Computed values

transition-state theory on r2SCAN+rVV10 run on LaAlO3 glass, reaction La-O + H2 → La-H + H-O of one molecule with one La-O bond, single 2.79 Å bond chosen for low ETS, 6 O around the attacked La and 4 La around the leaving O, whose other bonds make 87°, 127° and 130° with this one (remark: not checked against measurements; a learned potential made the glass; may be several orders of magnitude too high; the search is unsure in glasses with a metal; the attacked bond doesn't fully break; no tunnelling or back reaction) finished: log₁₀ of the elementary-step rate constant in s⁻¹ once the molecule has reached the bond, at 25 °C = 6.6, reaction rate per bond at 25 °C in equilibrium with a gas reservoir at 1 bar (log10 of the value in s⁻¹) = 0.4
r2SCAN ΔSCF run on gallium zinc oxide (amorphous, 1 Ga per 1 Zn), Ga atom (neighbours O at 1.80, 1.80, 1.87 and 1.88 Å; nearest metal Zn at 2.73 Å; 3.31 Å from the defect) at interstitial H (charge +1; as a hydroxyl; nearest metals Zn at 2.4 Å, Zn at 2.4 Å, Zn at 2.6 Å, Ga at 2.7 Å and Zn at 2.7 Å) (remark: not checked against measurements; a learned potential made the glass; includes a lasting rearrangement of the glass; without the cell's charged background, about 0.2 eV higher per unit of positive charge) finished: Ga 2p core-level shift (CLS) from the mean Ga binding energy in the pristine film = -0.39 eV